Computed values

compound	symmetry	system	functional	result	expt.
CaThI6	C2/m	-	HSE06+D3(BJ)	V/N 41.8 Å³/atom	-
monoclinic Cu2CdSnSeSTe2	Cm	-	GGA-PBEsol	N(E) within ~0.2 eV of EF 0.079 states/eV per atom	-
Y3SbBi2	P-3m1	-	HSE	N(E) within ~0.2 eV of EF 0.098 states/eV per atom	-
CaO	-	+3% [110]/[001] shear strain	GGA-PBEsol	calculated E_gap 3.49 eV	unstrained CaO (Fm-3m): band gap = 7.0 eV